First-principles data

* the reaction Ru(tmm)(CO)3* → Ru(tmm)(CO)2* + CO* on Ru(0001) precovered with 3.1 tmm per nm², 1.59 nm² cell, tmm: trimethylenemethane: RPBE//rev-vdW-DF2 (remark: getting through the layer probably has a higher barrier; the reactant is unbound in this method, so this means little) activation barrier from the adsorbed reactant 3.66 eV
* the reaction Mo(acac)3* → Mo(CH3C(O)CC(CH3)O)(acac)2* + H* on Mo(110), acac: acetylacetonate: rev-vdW-DF2 (remark: this method missed its lab check) activation barrier from the adsorbed reactant 0.64 eV, energy of the transition state relative to the gas-phase reactant -6.19 eV